Calculations on a surface Zn atom (bonded to 4 O; 1.3 Å below the adsorbate-free surface's top heavy atom) beside intact adsorbed SiMe3(NMe2) on hydroxyl-terminated wurtzite ZnO(0001) with bridging OH at a surface density of 5.6 nm⁻² (adsorbed at an areal density of 0.92/nm²) with PBEsol ΔSCF on r2SCAN+rVV10 geometries (remark: its lab check passed, but had no case like this; the slab has an unscreened polarization field; the slab's own field lowers the top's lines by roughly 0.2 eV against the substrate's; its calibration, in a metal, may not carry over; a bond of the surface opens) yield a Zn 2p3/2 core ionization energy (relative to the vacuum level of the surface with no adsorbate, calibrated using one experimental peak) of 1024.30 eV.